Computed values

crystal & case & functional & remark & result \\
\hline
C at the Σ5 (310)[001] symmetric tilt grain boundary in fcc Cu & interstitial, 1.24 solute atoms per nm² & LAK + Landauer transport & the same calculation in r2SCAN missed its lab check on pure metals' clean boundaries & specific resistance added to the clean boundary's 0.155 fΩ m²; specific resistance 0.312 fΩ m²; mean electron reflection probability 26.3 %; Landauer conductance per area 0.8423 ×10¹⁵ S/m² \\
S at the Σ3 (110) twist grain boundary in bcc Mo & substituting for Mo, 2.37 solute atoms per nm² & LAK + Landauer transport & the same calculation in r2SCAN missed its lab check on pure metals' clean boundaries; the solute changed the boundary's structure; may not be converged & specific resistance added to the clean boundary's 0.166 fΩ m²; specific resistance 0.957 fΩ m²; mean electron reflection probability 51.6 %; Landauer conductance per area 0.5386 ×10¹⁵ S/m² \\
Σ5 (210)[001] symmetrical tilt grain boundary of CsCl-type RuAl with interstitial hydrogen & GB solute coverage = 2.51 atoms nm⁻² & LAK + Landauer transport & the same calculation in r2SCAN missed its lab check on pure metals' clean boundaries; may not be converged & specific resistance added to the clean boundary's 0.28 fΩ m²; specific resistance 2.22 fΩ m²; mean electron reflection probability 74.7 %; Landauer conductance per area 0.3361 ×10¹⁵ S/m² \\
aluminum at the (001) twist boundary (Σ5) of fcc rhodium & substitutional at Rh site, 1.38 solute atoms/nm² & r²SCAN + Landauer transport & this method missed its lab check on pure metals' clean boundaries; may not be converged & specific resistance added to the clean boundary's 0.043 fΩ m²; specific resistance 0.441 fΩ m²; mean electron reflection probability 51.2 %; Landauer conductance per area 1.161 ×10¹⁵ S/m² \\
CsCl-type NiAl Σ3 (112)[11̄0] symmetric tilt boundary with Cl replacing Al & GB solute coverage = 1.24 atoms nm⁻² & r²SCAN + Landauer transport & this method missed its lab check on pure metals' clean boundaries; may not be converged & specific resistance added to the clean boundary's 0.151 fΩ m²; specific resistance 0.442 fΩ m²; mean electron reflection probability 31.6 %; Landauer conductance per area 0.7158 ×10¹⁵ S/m² \\
S segregated to the Σ7 (213̄0)[0001] symmetric tilt GB in hexagonal close-packed Ru & substitutional at Ru site, 3.28 solute atoms/nm² & r²SCAN + Landauer transport & this method missed its lab check on pure metals' clean boundaries; the solute changed the boundary's structure; may not be converged & specific resistance added to the clean boundary's 0.227 fΩ m²; specific resistance 0.802 fΩ m²; mean electron reflection probability 54.0 %; Landauer conductance per area 0.6733 ×10¹⁵ S/m² \\
Co on the Al site at the (112)[11̄0] symmetric tilt grain boundary of θ-CuAl₂ & GB solute coverage = 1.21 atoms nm⁻² & LAK + Landauer transport & the same calculation in r2SCAN missed its lab check on pure metals' clean boundaries; may include another fault beside the boundary; a lower structure may exist; a lower, rearranged form isn't counted; may not be converged & specific resistance added to the clean boundary's 0.121 fΩ m²; specific resistance 0.734 fΩ m²; mean electron reflection probability 41.7 %; Landauer conductance per area 0.5682 ×10¹⁵ S/m² \\
S at the Σ11 (113)[1-10] symmetric tilt grain boundary in fcc Ir & substituting for Ir, 8.16 solute atoms per nm² & PBEsol + SOC + Landauer transport & the same calculation in r2SCAN missed its lab check on pure metals' clean boundaries; may not be converged & specific resistance added to the clean boundary's 0.463 fΩ m²; specific resistance 0.791 fΩ m²; mean electron reflection probability 60.6 %; Landauer conductance per area 0.7654 ×10¹⁵ S/m² \\
bcc W bicrystal containing interstitial C at an asymmetric Σ75 boundary, (3 4̄ 0)∥(2 1̄1 10), misoriented by 52.2° & site ranked 96 of 135 by stability with a machine-learned interatomic potential (1 = most stable), 0.66 solute atoms/nm² & r²SCAN + Landauer transport & this method missed its lab check on pure metals' clean boundaries & specific resistance added to the clean boundary's 0.008 fΩ m²; specific resistance 1.63 fΩ m²; mean electron reflection probability (incident from the (3 -4 0) grain) 56.9 %; mean electron reflection probability (incident from the (2 -11 10) grain) 57.3 %; Landauer conductance per area 0.3496 ×10¹⁵ S/m² \\
Mg on the Al site at the Σ5 (210)[001] symmetric tilt grain boundary of L1_2 Al₃Sc & GB solute coverage = 0.89 atoms nm⁻² & LAK + Landauer transport & the same calculation in r2SCAN missed its lab check on pure metals' clean boundaries; may not be converged & specific resistance added to the clean boundary's 0.11 fΩ m²; specific resistance 1.67 fΩ m²; mean electron reflection probability 49.0 %; Landauer conductance per area 0.2932 ×10¹⁵ S/m² \\